DFT results

Calculations on V_{Ga}[0] in InGaO₃ in R3c, #161 (40-atom cell) with DFT (LDA) yield an average outward relaxation of the first-neighbor shell around the defect of 0.170 angstrom and a maximum host-atom displacement of 0.229 angstrom.
Calculations on AgBiTeCl₂ in Cmcm, #63 with revPBE+D3(BJ) yield a conduction-band effective mass of 0.29 m_e.
Calculations on a (010) film of CrMnAs2 (about 12 Å thick (on the ordered crystal's own axes), with Mo for the outermost Cr) with DFT-PBEsol yield a mean nearest-neighbour distance of 2.367 angstrom, a vertical height h between the lowest and highest atoms of 11.35 angstrom and a substituent–host nearest-neighbor distance in the film of 2.362 angstrom.
With DFT-HSE06, we obtain for an AgCuS(010) slab in Cmcm, #63 (10.1 Å film) a VBM depth below vacuum of 5.53 eV.
With MACE-MPA-0 (machine-learned potential), we obtain for V_{C}[0] in TiNbCN in R3m, #160 (28-atom cell, from the pure elements) a formation energy E_f of 0.80 eV.
Calculations on Mg_{Zn} in wurtzite ZnO (25% Mg) with PBEsol+U yield a calculated widest band gap in the vicinity of the Fermi level of 1.614 eV and a calculated occupied-unoccupied gap of 1.614 eV. In the lab, undoped ZnO (P63mc) shows a band gap of 3.37 eV (300 K).
Calculations on V_{Cl}[0] in rock-salt TlCl (32-atom cell) with DFT-PBEsol yield a calculated occupied-unoccupied gap of 0.000 eV.
Calculations on a 2H-LiNbS₂(11-20) slab in P6₃/mmc, #194 (6.7 Å film) with DFT-PBE yield a VBM depth below vacuum of 3.97 eV.
Calculations on Pᵢ[0] in In₂GaP₃ in P3m1, #156 (24-atom cell, from the pure elements) with PET-OMat-S+D3(BJ) (machine-learned potential) yield a formation energy E_f of 2.52 eV.
With DFT-PBEsol, we obtain for Ge substituting for B in w-BN in P63mc (1 in 18) a substitution energy of 8.80 eV.
With DFT-PBE, we obtain for an ordered Ga₀.₅Al₀.₅N(11-20) slab in P3m1, #156 (7.9 Å film) a specific surface energy of 1.91 J/m².
With PBE+D3(BJ), we obtain for a two-dimensional (2D) nanosheet of PbSnO₂ in P4/nmm, #129 (4 layers) a VBM depth below vacuum of 3.38 eV.
Calculations on a two-dimensional (2D) nanosheet of BiInSb₂Te₆ in Cm, #8 (2 layers) with DFT (LDA) (remark: doubtful) yield an electron affinity (EA) of 4.90 eV.
With DFT-PBEsol, we obtain for Si_{Ti}[0] in TiSiO₄ in F-43m, #216 (24-atom cell, from the pure elements) (remark: doubtful) a formation energy E_f of 1.07 eV.
With DFT-PBE, we obtain for PtAl₂ in I4/mmm, #139 (under +1% of biaxial strain in the (001) plane) an electronic density of states near the Fermi level (within about 0.4 eV) of 0.406 states/eV per atom.
Calculations on 3R-CaSi2 in R-3m with DFT-PBEsol yield an E_form of -0.41 eV atom⁻¹. Experiment gives CaSi2 (C12, R-3m) a formation enthalpy of -151 kJ/mol (298 K).
With DFT (LDA), we obtain for Rh₂CoNiTi₃Al in Amm2, #38 (remark: doubtful) a maximum local spin moment of 0.255 μB.
Calculations on a neutral Mo vacancy in 2H-MoS2 in P63/mmc (under +1.5% of biaxial strain in the (0001) plane, 24-atom cell) with PBE+D3(BJ) (remark: doubtful: the moment doesn't fit the electron count, so bands are partly filled on this k-mesh) yield a total spin moment m_s of the cell of 1.81 μB and a maximum local spin moment of 0.255 μB.
Calculations on Cd_{In} in Nb₂InC MAX phase in P6₃/mmc, #194 (12.5% Cd) with DFT-r2SCAN yield an a-axis length of 3.185 angstrom, a lattice parameter c of 14.43 angstrom, a ⟨d_NN⟩ (dopant site, 12-fold coordination) of 3.117 angstrom and a relative change in mean atomic volume of 0.054 %.
Calculations on ordered Ge₀.₄Si₀.₆ in C2/m, #12 with DFT-PBE yield an a-axis length of 6.840 angstrom, a unit-cell edge length b of 3.951 angstrom and a lattice parameter c of 16.27 angstrom.
Calculations on TaNb₂C₃ in Immm, #71 with SevenNet-0 (machine-learned potential) yield an E_form of -0.57 eV atom⁻¹.
Calculations on Y substituting for Ce in CeLaRu4 in F-43m (1 in 4) with DFT-PBE yield an electronic density of states near the Fermi level (within about 0.4 eV) of 1.679 states/eV per atom.
Calculations on SiCO₄ in C222₁, #20 with DFT-PBEsol yield an E_form of -1.92 eV atom⁻¹.
With TPSS, we obtain for CoCu in P4/mmm (remark: doubtful: it includes the strain energy of another functional's geometry) a mixing energy relative to Cu and Co in the Fm-3m structure of 153.8 meV per atom.
With DFT-r2SCAN, we obtain for a hexagonal close-packed Ru(0001) slab (6.4 Å film) a specific surface energy of 2.71 J/m².
With DFT (LDA), we obtain for L10 NiCu in P4/mmm, #123 an atomic volume of 10.4 Å3/atom.
With DFT (LDA), we obtain for an Al₂CS(11-20) slab in P3m1, #156 (6.9 Å film) an electron affinity (EA) of 3.68 eV.
Calculations on a sheet of MoSeTe in Pm (1 layer) with rSCAN (remark: doubtful: it includes the strain energy of another functional's geometry) yield an E_form of -0.52 eV atom⁻¹.
Calculations on rock-salt LaSe in Fm-3m with vdW-DF yield a calculated band gap E_g of 0.00 eV. In the lab, it shows a band gap of 0 eV (NaCl type, a metal, no gap).
Calculations on Al_{Sb}[0] (next to 1 Al and 3 Ga) in Ga₂AlPSb₂ in P3m1, #156 (24-atom cell) with TPSS yield an electronic density of states near the Fermi level (within about 0.4 eV) of 0.195 states/eV per atom.
With SCAN, we obtain for Al₄Zr₂C₅ in R-3m, #166 an electronic density of states near the Fermi level (within about 0.4 eV) of 0.154 states/eV per atom.
With SCAN, we obtain for ordered Ti₄CSe₀.₅S₀.₅ in C222, #21 an E_form of -0.57 eV atom⁻¹.